First-principles data

pristine TiN(100) compared to amorphous Si3N4 bearing NH2 (4.3 nm⁻²) and NH (4.3 nm⁻²), initial uptake of bis(ethylcyclopentadienyl)ruthenium after the inhibitor hexanethiol (100 Pa; a layer with a one-molecule gap in each cell wherever it stays), precursor pressure at the surface 10 Pa
functional: transition-state theory on rev-vdW-DF2//r2SCAN+rVV10 (no better than guessing on published processes)
remark: this method missed its lab check on sticking probabilities; first steps on ideal surfaces, not a film's selectivity; one patch of a glass that a learned potential made; the slab has a lower form; this approach missed its lab check on selectivity; uptake on Si3N4 is rough; uptake on TiN(100) may be too low
decades of uptake selectivity, TiN(100) over Si3N4, at 150 °C: -14.5
decades of uptake selectivity, TiN(100) over Si3N4, at 250 °C: -11.7
decades of uptake selectivity, TiN(100) over Si3N4, at 350 °C: -9.7